Simulation summary

At the PBEsol ΔSCF on r²SCAN+rVV10 geometries level, an S atom (in C2H5S; bonded to C, and to C of the surface) of reacted EtSH (split into C2H5S (on C) and H (on C)) on hydrogen-free diamond(100) (2×1) symmetric-dimer surface (coverage 0.99 per nm²) (remark: its lab check passed, but had no case like this; other products may be lower) shows a S 2p3/2 BE (vs. E_vac of the adsorbate-free surface, one-point calibration to experiment) of 168.17 eV.
At the HSE06 ΔSCF level, an added S atom (bonded to 2 O at 1.64 to 1.66 Å with an angle of 98°; 1.3 Å into the amorphous In3GaZn2O8 from the interface) at an O vacancy with added S (charge +4; 1.3 Å into the amorphous In3GaZn2O8 from the interface) in a stack of amorphous In3GaZn2O8 with an amorphous Al2O3 overlayer (remark: atoms' shifts narrowly missed their lab check; one small model of the interface; includes a wider rearrangement of the stack; atoms move off their sites; the passivant doesn't stay bonded at the defect) shows a S 2p3/2 photoelectron binding energy E_b (from the a-In3GaZn2O8 valence-band top, scale anchored to one experimental line) of 163.68 eV.